Q: What does HSE06 on r2SCAN geometries give for a Zn atom (bonded to 4 O; 2.80 Å from the defect) at an O vacancy holding two H (charge 0; as two H on metals; the missing O was bonded to 4 In; nearest metals In at 2.1 Å, In at 2.3 Å, In at 2.3 Å, In at 2.5 Å and Zn at 3.5 Å) in reduced-density amorphous InGaZnO$_4$ (ρ = 5.53 g cm⁻³) (remark: such values missed their lab check; a learned potential made the glass; the structure isn't a minimum in HSE06)?
A: The quadrupole coupling C_Q of ⁶⁷Zn is 11.9 MHz.